First-principles data

Q: What does HSE06 hybrid DFT give for KNbO3 (Pm-3m) (+3% uniaxial strain along [001], other dimensions held)?
A: The energy at which optical absorption first reaches 10 per micrometre is 3.602 eV, the reflectance R at λ = 589 nm is 15.42 %, the refractive index at 589 nm is 2.293, the extinction coefficient at 589 nm is 0.000 and the refractive index at 193 nm is 2.063.
Measurements on unstrained KNbO3 (Amm2) find a refractive index of 2.33 (at 633 nm).

Q: What does rev-vdW-DF2 give for rhombohedral cadmium indium sulfide (R3m)?
A: The theoretical energy gap is 0.00 eV.
Experimentally, CdIn2S4 (Fd-3m) has a band gap of 2.28 eV (300 K, indirect, absorption).

Task: estimate the PET-MAD-S 1.6 (machine-learned potential) result for Ca6SnSiNF (F-43m).
Answer: G<sub>VRH</sub> 40.78 GPa, Young's modulus (Voigt–Reuss–Hill average) 96.05 GPa, elastic modulus C<sub>11</sub> 97.08 GPa, elastic modulus C<sub>12</sub> 25.96 GPa, elastic modulus C<sub>44</sub> 44.68 GPa and isotropic Poisson ratio (VRH) 0.178

Q: What does BEEF-vdW give for monoclinic AgP<sub>2</sub>VS<sub>6</sub> (P2/c)?
A: The net magnetization is 0.20 μ_B/atom.